Calculated properties

compound & space group & functional & result \\
\hline
TiPdNiGa & #216 & r2SCAN & elastic stiffness constant C44 69.07 GPa; Poisson's ratio (Voigt–Reuss–Hill average) 0.416 \\
FeCu & #123 & EAM (force field) & elastic stiffness constant C44 68.49 GPa; Poisson's ratio (Voigt–Reuss–Hill average) 0.372; speed of sound (longitudinal, polycrystalline) 4.505 km s⁻¹; shear sound speed (polycrystalline) 2.031 km s⁻¹; θD^el 298.0 K \\
Sc5PdGe4 & P4/mmm & PET-OMat-S (machine-learned potential) & elastic stiffness constant C44 14.11 GPa; Poisson's ratio (Voigt–Reuss–Hill average) 0.415; speed of sound (longitudinal, polycrystalline) 4.245 km s⁻¹; shear sound speed (polycrystalline) 1.615 km s⁻¹; θD^el 204.8 K \\
CdHg2Zn2Te5 & #160 & Stillinger-Weber (force field) & elastic stiffness constant C44 14.87 GPa; Poisson's ratio (Voigt–Reuss–Hill average) 0.331; speed of sound (longitudinal, polycrystalline) 3.247 km s⁻¹; shear sound speed (polycrystalline) 1.631 km s⁻¹; θD^el 172.5 K \\
ScRuC2 & #129 & PET-OMat-S (machine-learned potential) & elastic stiffness constant C44 30.46 GPa; Poisson's ratio (Voigt–Reuss–Hill average) 0.361; speed of sound (longitudinal, polycrystalline) 6.857 km s⁻¹; shear sound speed (polycrystalline) 3.200 km s⁻¹; θD^el 472.0 K \\
RhCo2Ni2Al5 & #123 & MACE-MPA-0 (machine-learned potential) & elastic stiffness constant C44 121.0 GPa; Poisson's ratio (Voigt–Reuss–Hill average) 0.282; speed of sound (longitudinal, polycrystalline) 6.911 km s⁻¹; shear sound speed (polycrystalline) 3.811 km s⁻¹; θD^el 549.8 K \\
Ba2CoCuN & #123 & PET-OMat-S (machine-learned potential) & elastic stiffness constant C44 15.82 GPa; Poisson's ratio (Voigt–Reuss–Hill average) 0.299; speed of sound (longitudinal, polycrystalline) 3.971 km s⁻¹; shear sound speed (polycrystalline) 2.126 km s⁻¹; θD^el 246.8 K \\
β-PdCu & - & PBEsol & elastic stiffness constant C44 105.7 GPa; Poisson's ratio (Voigt–Reuss–Hill average) 0.368 \\